First-principles data

compound  symmetry  method  formation energy [eV/atom]
CoIrB$_2$  Pmc2$_1$  r²SCAN  -0.2
TaRh2B2  Imm2  r²SCAN  -0.6
Rb2BiSbTe4  R-3m  r2SCAN+rVV10  -0.7
Rb$_2$Se$_3$  Cmc2$_1$  r2SCAN+rVV10  -1.0
SrAg$_2$Br$_4$  I4/mmm  r²SCAN  -1.2
K$_3$Sb$_4$O$_{10}$(BO$_3$)  P-1  r²SCAN  -1.9
CsNa$_2$Ag$_3$P$_2$  R-3m  r²SCAN  -0.4
RbIF$_2$  C2/m  r2SCAN+rVV10  -2.0
NaLaTa$_2$O$_7$  I-4m2  r²SCAN  -3.2
NaPd$_2$H$_2$  I4/mmm  r²SCAN  -0.2
Cs2CaGeBr6  R-3  r2SCAN+rVV10  -1.7
Hg3(BF4)F  P1  optB86b-vdW  -1.9